Simulation summary

Crystal; Symmetry; Method; Remark; Mixing energy relative to Rb₃NaAu₂Sb₂ and Rb₃NaAu₂Bi₂ in the Pm structure [meV/atom]
Rb₃NaAu₂BiSb; Pm; TM; doubtful: it includes the strain energy of another functional's geometry; 2.449